RPBE + Boltzmann transport with electron-phonon scattering gives YAg2In (Fm-3m) (remark: the same calculation in r2SCAN missed its lab check on Hall coefficients for a constant mean free path; may not be converged) an ordinary R_H (295 K, B → 0) of 0.177 ×10⁻¹⁰ m³/C and a 295 K carrier Hall mobility (phonon scattering only) of 0.79 cm² V⁻¹ s⁻¹.
RPBE on r2SCAN geometries predicts that manganese diffusing by the vacancy mechanism in WC (P-6m2, No. 187) (on the W sublattice, in a pair with one W vacancy) has a μ(Mn) at the transition state of 1.23 μB.
r2SCAN+rVV10//rev-vdW-DF2 gives WI2 (Cmce) (remark: not checked against measurements) an enthalpy of formation (from solid W and I₂ gas) of -0.5 eV/atom.
r²SCAN predicts that an O atom (neighbours Zn at 2.01 Å (which has 5 O), Zn at 2.05 Å (4 O), In at 2.16 Å (5 O), In at 2.16 Å (4 O); 3.52 Å from the defect) at an O vacancy (charge +1; the missing O was bonded to 3 In and 1 Zn; nearest metals In at 1.9 Å, Zn at 2.2 Å, In at 2.5 Å, In at 2.8 Å and In at 2.9 Å) in low-density a-InGaZnO4 model with ρ = 5.53 g·cm⁻³ (remark: a learned potential made the glass; this form is never the stable one in HSE06) has a site-projected s spin magnetisation (PAW sphere) of 0.009 electrons and a l = 1 projected spin population in the atom's PAW augmentation sphere of 0.066 electrons.
detailed balance with unit sticking on rev-vdW-DF2 gives NO adspecies on the Al termination of Al3Ta(110) (remark: this method missed its lab check on binding energies) a desorption rate constant at 200 °C, log10(k/s⁻¹) of -9.9, a desorption rate constant at 300 °C, log10(k/s⁻¹) of -5.2 and a desorption rate constant at 400 °C, log10(k/s⁻¹) of -1.9.
HSE06-D3(BJ)//r2SCAN+rVV10 predicts that the reaction N-H* + Ru(EtCp)2 → N-Ru(EtCp)* + EtCpH (Ru(EtCp)2 = bis(ethylcyclopentadienyl)ruthenium) at a full inhibitor layer of methanesulfonic acid (bound by MeSO3H + NH2* → CH3SO3* + NH3; 3.4 per nm²), less one molecule per cell, on NH2/NH-terminated amorphous Si3N4 (4.3 NH2/nm², 4.3 NH/nm²) (1.16 nm² of surface per supercell) (remark: not checked against measurements; its edge-sharing tetrahedra may be unusually reactive; one patch of a glass that a learned potential made; the slab has a lower form) has an E(adsorbed products) − E(separated reactants) of 1.23 eV.
CCSD(T)//ωB97X-D3(BJ) gives the reaction Al(CF3)Cl(g) → AlCl(g) + CF3(g) (remark: not checked against measurements) a dissociation energy at 0 K of 1.26 eV.
harmonic transition-state theory on RPBE//rev-vdW-DF2 predicts that splitting of Co(PF2)(PF3)2* into Co(PF3)2* + PF2* on the mixed aluminum/cobalt-terminated CoAl(110) surface (remark: no saddle, as the path falls straight to the products) has a common logarithm of the rate constant of the back reaction in s⁻¹ per site, at 300 °C and unit coverages of 9.4.
RPBE//rev-vdW-DF2 predicts that CCHCHCHCC(a) → CCHCHCHC(a) + C(a) on the rhodium (111) surface has an activation energy (E_a) relative to the adsorbed reactant state of 0.98 eV.
LAK on r2SCAN geometries predicts that an O atom (bonded to 1 In, 1 Ga and 1 Zn; 1.62 Å from the defect) at an O vacancy holding two H (charge +2; as one H on metal and a hydroxyl; the missing O was bonded to 2 In, 1 Ga and 1 Zn; nearest metals In at 2.0 Å, In at 2.2 Å, Ga at 2.2 Å, Zn at 2.9 Å and Ga at 3.4 Å) in amorphous In-Ga-Zn oxide (In:Ga:Zn = 3:1:2) (remark: such values missed their lab check; a learned potential made the glass) has a ¹⁷O quadrupole coupling constant (C_Q) of 3.10 MHz.
PBEsol on HSE06 geometries gives the F_i-H_i associate in low quartz (SiO2) (charge +1, spin 1/2, about C1 symmetry, nucleus: F with 1 Si at 1.63 Å, part of the defect, 2.08 Å from the atom with the most spin) (remark: HSE06, which gave the structure, may spread the hole too far; in a test radical the isotropic part was over 25% off the all-electron value) a ¹⁹F isotropic hfc constant of 120 MHz and an axial component b of the fluorine-19 hyperfine interaction (A∥ = a_iso + 2b) of 302 MHz.
harmonic transition-state theory on optB88-vdW//rev-vdW-DF2 gives the surface reaction Ta(NH)I4(ads) + H(ads) → Ta(NH)I3(ads) + HI(ads) on N-terminated ε-TaN(10-11) (remark: the same calculation in rev-vdW-DF2 missed its lab check on barriers; a much lower path may exist; a reactant or product has no intact minimum) a log10 of the forward rate constant in site⁻¹ s⁻¹ at 200 °C and unit coverages of -16.8, a log10 of the forward rate constant in site⁻¹ s⁻¹ at 300 °C and unit coverages of -11.5 and a log10 of the forward rate constant in site⁻¹ s⁻¹ at 400 °C and unit coverages of -7.7.